[evGW0@r²SCAN] Ba4O3 (P-43m), Sr_Ba, 1 in 16: theoretical widest gap near the Fermi level = 0.743 eV, theoretical gap between filled and empty levels = 0.299 eV
[r²SCAN+rVV10] CaBiO2I (110) surface (Cmcm), 5.2 Å film: ionization energy = 5.42 eV